Computed values

monoclinic HfO$_{2}$(-111), initially bare, with O replaced by 2 Br at 5.3 per nm², recoil ejection of HfBr2 from the surface, Hf at z$_{top}$ − 2.07 Å (z$_{top}$ = highest atom), HfBr$_{2}$ kicked as one unit along the outward normal, bonded to the surface via 3 Hf-Br and 1 Hf-O, A = 1.31 nm², T = 0 K by PBEsol on r2SCAN geometries (remark: not checked against measurements) → frozen-atom removal energy (to take neutral HfBr2 far away with every atom frozen) 11.12 eV